DFT results

Compound  Symmetry  System  Functional  Remark  Result
In2Ga2PSb3  R-3m  -  r²SCAN+D3(BJ)-ATM  -  E_f -0.02 eV per atom
rhombohedral GdNiPd3In  R3m, rhombohedral  -  DFT (PBEsol)  -  E_f -0.61 eV per atom
triclinic InGaB2As4  P1, triclinic  -  r2SCAN meta-GGA  -  average volume per atom 19.2 Å³ per atom
orthorhombic Co2NiSiO4  Fmm2, orthorhombic  -  optB88-vdW  doubtful: it includes the strain energy of another functional's geometry  E_f -1.37 eV per atom
monoclinic Ga4Al2P3As3  Pm, monoclinic  -  GFN1-xTB (tight binding)  -  compression modulus 62 GPa
trigonal Au2Cu7Sn3  P3m1, trigonal  -  SevenNet-0 (machine-learned potential)  -  E_f 0.02 eV per atom
rhombohedral Ba2Cu3  R-3m, rhombohedral  -  MACE-MPA-0 (machine-learned potential)  -  average volume per atom 29.6 Å³ per atom
orthorhombic BaIrO2  Cmcm, orthorhombic  biaxial ε_∥ = +1%, (010) plane  r2SCAN meta-GGA  -  maximum distance from O to its first-shell neighbors 2.032 angstrom; strain along the (010) plane normal -0.661 %